Simulation summary

wurtzite AlN (space group P63mc), Ge on Al's site next to interstitial H, charge -1, spin 1/2, about Cs symmetry, nucleus: N with 3 Al at 1.85 to 1.89 Å and 1 Ge at 2.01 Å, 2.01 Å from the atom with the most spin, mean of 2 alike | r²SCAN on HSE06 geometries (remark: this charge is never the stable one) | ¹⁴N quadrupole coupling constant e²qQ/h 1.38 MHz | integrated spin magnetization in the atom's Voronoi volume 0.099 electrons
h-BN (space group P63/mmc), Mg on B's site next to O on N's site, at the measured lattice, charge -1, spin 1/2, about Cs symmetry, nucleus: N with 3 B at 1.44 to 1.51 Å and 1 Mg at 2.29 Å, 1.51 Å from the atom with the most spin | HSE06 hybrid DFT (remark: the sign means little, as η is near 1) | ¹⁴N quadrupole coupling constant e²qQ/h -0.56 MHz | asymmetry parameter η 0.97
wurtzite GaN (space group P63mc), As on N's site next to As on N's site, charge +1, spin 1/2, about Cs symmetry, nucleus: N with 4 Ga at 1.92 to 1.96 Å, 3.32 Å from the atom with the most spin, mean of 2 alike | r²SCAN on HSE06 geometries | ¹⁴N quadrupole coupling constant e²qQ/h 0.33 MHz | integrated spin magnetization in the atom's Voronoi volume 0.062 electrons